r2SCAN+rVV10 predicts that a C atom (in C5H16NSi, which has no bond to the surface; bonded to 3 H and Si; C-Si 1.85 Å; one of 2 alike) of reacted SiMe3(NMe2) (turned into C5H16NSi (with H from the slab, with no bond to the surface)) on GaN(0001) with OH (θ = 3/4) and H2O (θ = 1/4) coadsorbed on separate top-layer Ga atoms (coverage 0.95 per nm²) (remark: the slab has an unscreened polarization field; the surface is metastable, as it has a lower form; other products may be lower) has a d_C-H of 1.09 Å and a height relative to the topmost heavy atom of the surface before adsorption of 2.9 Å.

r2SCAN+rVV10 gives a C atom (bonded to H, 2 C and Ru; C-C 1.50 to 1.51 Å, C-Ru 2.14 Å) of intact adsorbed RuCp2 on bare (110) face of RuAl (coverage 1.00 per nm²) (remark: partly dissociated, with a bond stretched by over 18%; at best metastable, as a reacted form is lower) a d_C-H of 1.10 Å and a height relative to the topmost heavy atom of the surface before adsorption of 2.5 Å.

r2SCAN+rVV10 predicts that a C atom (in a molecule with no bond to the surface; bonded to 3 H and C) of intact adsorbed HNEtMe on SiO2 (amorphous, 4.1 surface OH per nm²) (coverage 0.69 per nm²) (remark: one small patch, and a learned potential made the glass; the surface is metastable, as it has a lower form; at best metastable, as a reacted form is lower) has a d_C-H of 1.09 Å, a bonded C–C distance of 1.51 Å and a height relative to the topmost heavy atom of the surface before adsorption of -1.8 Å.

r2SCAN+rVV10 gives a C atom (in C2H6Ga; bonded to 3 H and Ga; one of 2 alike) of the adsorbed product of the step O-H* + GaMe3 → O-GaMe2* + CH4 on hydroxylated rutile SnO2(110) with 4.7 terminal and 4.7 bridging OH per nm² (coverage 0.78 per nm²) (remark: the product may have lower forms) a d_C-H of 1.09 Å, a d_C-Ga of 1.96 Å and a height relative to the topmost heavy atom of the surface before adsorption of 2.0 Å.

r2SCAN+rVV10 gives a C atom (bonded to 2 H, N and C; 2.9 Å above the adsorbate-free surface's top heavy atom; one of 4 alike) of intact adsorbed Ta(NtBu)(NEt2)3 on Al2O3(0001) (α phase, clean surface) (coverage 0.73 per nm²) (remark: partly dissociated, with a bond stretched by over 18%) a d_C-H of 1.09 Å, a d_C-N of 1.48 Å and a bonded C–C distance of 1.53 Å.

r2SCAN+rVV10 predicts that a C atom (bonded to H and 2 C, and to Ni of the surface) of intact adsorbed Ru(EtCp)2 on clean (010) face of orthorhombic NiSi (Pnma, shortest axis b) (coverage 0.44 per nm²) (remark: the thin slab distorts; the surface is metastable, as it has a lower form; partly dissociated, with a bond stretched by over 18%) has a d_C-H of 1.08 Å, a minimum bond distance r_min(C–C) of 1.40 Å, a longest C–C bond of 1.43 Å, a distance from adsorbate C to the bonded surface Ni atom of 2.38 Å and a height relative to the topmost heavy atom of the surface before adsorption of 2.4 Å.

r2SCAN+rVV10 gives a C atom (bonded to H and 2 C; one of 5 alike) of intact adsorbed aniline on bare (110) face of In0.5Ga0.5As (coverage 0.69 per nm²) (remark: the alloy is an ordered stand-in) a d_C-H of 1.09 Å, a minimum bond distance r_min(C–C) of 1.39 Å, a longest C–C bond of 1.40 Å and a height relative to the topmost heavy atom of the surface before adsorption of 1.7 Å.

r2SCAN+rVV10 predicts that a C atom (in C2H6In; bonded to 3 H and In; one of 2 alike) of reacted InMe3 (split into C2H6In (on Ge) and CH3 (on Ge)) on Ge(100)-(2×1), with one H on each dimer atom (coverage 0.78 per nm²) (remark: other products may be lower) has a d_C-H of 1.09 Å, a d_C-In of 2.17 Å and a height relative to the topmost heavy atom of the surface before adsorption of 3.8 Å.

r2SCAN+rVV10 predicts that a C atom (bonded to 3 H and S) of intact adsorbed MeSH on clean (111) surface of rhodium (coverage 1.01 per nm²) (remark: at best metastable, as a reacted form is lower) has a d_C-H of 1.09 Å, a d_C-S of 1.82 Å and a height relative to the topmost heavy atom of the surface before adsorption of 3.2 Å.

r2SCAN+rVV10 gives a C atom (bonded to 3 H and N; one of 6 alike) of intact adsorbed As(NMe2)3 on clean (111) surface of copper (coverage 1.14 per nm²) a d_C-H of 1.10 Å, a d_C-N of 1.44 Å and a height relative to the topmost heavy atom of the surface before adsorption of 3.2 Å.

r2SCAN+rVV10 predicts that a C atom (bonded to 3 H and Ga; C-Ga 1.99 Å) of intact adsorbed GaMe3 on Si3N4(10-10) (β phase, NH2: 4.5 nm⁻², NH: 4.5 nm⁻²) (coverage 0.76 per nm²) has a d_C-H of 1.09 Å and a height relative to the topmost heavy atom of the surface before adsorption of 3.0 Å.

r2SCAN+rVV10 gives a C atom (in C4HF6; bonded to H, F and 2 C) of reacted hexafluorobutadiene (turned into C4HF6 (with H from the slab, on Hf and O)) on hydroxylated monoclinic HfO2(001), with 7.6 bridging OH per nm² (coverage 0.95 per nm²) (remark: other products may be lower) a d_C-H of 1.09 Å, a d_C-F of 1.45 Å, a minimum bond distance r_min(C–C) of 1.46 Å, a longest C–C bond of 1.53 Å and a height relative to the topmost heavy atom of the surface before adsorption of 1.6 Å.

r2SCAN+rVV10 gives a C atom (bonded to H and 2 C, and to 3 W of the surface) of intact adsorbed (benzene)(1,3-cyclohexadiene)ruthenium on clean (110) surface of tungsten (coverage 0.88 per nm²) (remark: partly dissociated, with a bond stretched by over 18%) a d_C-H of 1.11 Å, a minimum bond distance r_min(C–C) of 1.49 Å, a longest C–C bond of 1.52 Å, a length of the shortest bond from carbon to surface tungsten of 2.32 Å, a length of the longest bond from carbon to surface tungsten of 2.70 Å and a height relative to the topmost heavy atom of the surface before adsorption of 1.9 Å.

r2SCAN+rVV10 gives a C atom (in C5H14NSi; bonded to 2 H and N, and to 3 Ti of the surface) of reacted SiMe3(NMe2) (split into C5H14NSi (on Ti) and H (on Ti)) on bare Ti(0001) (coverage 0.84 per nm²) (remark: other products may be lower) a d_C-H of 1.11 Å, a d_C-N of 1.50 Å, a length of the shortest bond from carbon to surface titanium of 2.33 Å, a length of the longest bond from carbon to surface titanium of 2.44 Å and a height relative to the topmost heavy atom of the surface before adsorption of 1.9 Å.

r2SCAN+rVV10 predicts that a C atom (in C5H5; bonded to H and 2 C; one of 3 alike) of reacted MgCp2 (turned into C10H10ClMg (with Cl from the slab, on Cl and Si)) on Si0.5Ge0.5(100)-(2×1), with one Cl on each dimer atom (coverage 0.82 per nm²) (remark: one random arrangement of the alloy; other products may be lower) has a d_C-H of 1.08 Å, a minimum bond distance r_min(C–C) of 1.36 Å, a longest C–C bond of 1.45 Å and a height relative to the topmost heavy atom of the surface before adsorption of -0.1 Å.

r2SCAN+rVV10 predicts that a C atom (bonded to 3 H and N) of intact adsorbed MeNH2 on bare C54-phase TiSi2(001) (coverage 0.64 per nm²) (remark: the thin slab distorts; the surface is metastable, as it has a lower form) has a d_C-H of 1.09 Å, a d_C-N of 1.48 Å and a height relative to the topmost heavy atom of the surface before adsorption of 3.1 Å.